Formula  Space group  Case  Method  Transition level above valence band (+1/0) [eV]  Transition level below conduction band (+1/0) [eV]  Transition level above valence band (0/-1) [eV]  Transition level below conduction band (0/-1) [eV]
beta-silicon nitride  P63/m  Ta in an interstitial position  r2SCAN with HSE06 band edges  3.69  2.08  5.19  0.58